When the initial uptake of HfCl4 after the inhibitor acetylacetone (enol) (100 Pa; a layer with a one-molecule gap in each cell wherever it stays) on bare Cu(111) versus amorphous Ta2O5 with 4.7 OH per nm² (precursor at 10 Pa) is calculated with transition-state theory on r²SCAN+rVV10 (no better than guessing on published processes) (remark: this method missed its lab check on sticking probabilities; first steps on ideal surfaces, not a film's selectivity; one patch of a glass that a learned potential made; the slab has a lower form; this approach missed its lab check on selectivity; uptake on Cu(111) may be too high), the log10 of the uptake rate on Cu(111) over that on Ta2O5 (150 °C) is 0.0.